Calculated properties

| Crystal | Space group | Functional | Lowest zone-center optical phonon frequency (negative if imaginary) [1/cm] |
|---|---|---|---|
| CaPtSn | P4/nmm | HSE06 | -29.50 |